{"compound": "ZnS", "space_group": "P3m1", "system": "+1% biaxial strain in the (10-10) plane", "method": "HSE06", "calculated band gap E_g [eV]": 3.3, "experimental value": "unstrained ZnS (phase not stated): band gap = 3.7 eV (0 K)"}
{"compound": "cubic CdS", "space_group": "#216", "system": "shear strain of +0.75% between the [110] and [001] directions", "method": "TASK", "calculated band gap E_g [eV]": 2.6, "experimental value": "unstrained CdS (zincblende, F-43m): band gap = 2.4 eV (300 K, direct)"}
{"compound": "Ga₄BNAs₄", "space_group": "#44", "method": "r²SCAN", "calculated band gap E_g [eV]": 0.0}
{"compound": "V4CrCo3", "space_group": "P4/mmm", "system": "+2% biaxial strain in the (001) plane", "method": "r²SCAN", "remark": "doubtful", "calculated band gap E_g [eV]": 0.0}
{"compound": "Be3Zn3Se4Te2", "space_group": "P3m1", "method": "HSE06", "calculated band gap E_g [eV]": 2.0}
{"compound": "lanthanum lutetium oxide (LaLuO₃)", "space_group": "#156", "system": "(11-20) in-plane biaxial strain of -1.6%", "method": "vdW-DF-C09", "calculated band gap E_g [eV]": 3.9, "experimental value": "unstrained LaLuO3 (perovskite, Pnma): optical gap = 5.6 eV"}
{"compound": "Zr₄PtCu intermetallic", "space_group": "#97", "system": "(100) in-plane biaxial strain of +1%", "method": "r²SCAN", "calculated band gap E_g [eV]": 0.0}
{"compound": "CO₂ phase III", "system": "under an applied pressure of 2 GPa", "method": "HSE06+D3", "calculated band gap E_g [eV]": 8.5}
{"compound": "hafnium cobalt selenide (Hf₆CoSe₂)", "space_group": "#189", "system": "+2.4% uniaxial strain parallel to [1-100]", "method": "OFR2", "calculated band gap E_g [eV]": 0.0}
{"compound": "cesium rhenium chloride (Cs₂ReCl₆)", "space_group": "#225", "method": "HSE06", "calculated band gap E_g [eV]": 3.0}
{"compound": "Ga₂B₂N₃Sb", "space_group": "#156", "system": "lattice parameters set to Ga₂B₂N₃As values", "method": "vdW-DF-cx", "calculated band gap E_g [eV]": 0.0}
{"compound": "Sc8C4S2TeSe", "space_group": "Imm2", "method": "HSE06", "calculated band gap E_g [eV]": 0.0}
{"compound": "Ni₂CoAl₄ intermetallic", "space_group": "#166", "method": "r²SCAN+rVV10", "calculated band gap E_g [eV]": 0.0}
{"compound": "TaNb₂Mo₂W₆ intermetallic", "space_group": "#8", "system": "(100) in-plane biaxial strain of -3%", "method": "HSE06", "calculated band gap E_g [eV]": 0.0}
{"compound": "Ga₅N₂P₂As", "space_group": "#5", "system": "Imm2 configuration", "method": "HSE06", "calculated band gap E_g [eV]": 1.3}
{"compound": "Nb3MoN4", "space_group": "P-6m2", "system": "+1% biaxial strain in the (0001) plane", "method": "LDA", "calculated band gap E_g [eV]": 0.0}